Calculated properties

t-zirconia, interstitial argon atom
functional: HSE06
remark: further charges may be stable
zero phonon line (hole capture at charge -1): 5.35 eV
relaxation energy (hole capture at charge -1): 0.43 eV
emission peak if radiative (hole capture at charge -1): 4.92 eV
emission width at 300 K (hole capture at charge -1): 0.35 eV

β-silicon carbide, substitutional chlorine on the carbon site
functional: HSE06
remark: further charges may be stable
zero phonon line (hole capture at charge +2): 1.39 eV
relaxation energy (hole capture at charge +2): 0.13 eV
emission peak if radiative (hole capture at charge +2): 1.27 eV
emission width at 300 K (hole capture at charge +2): 0.19 eV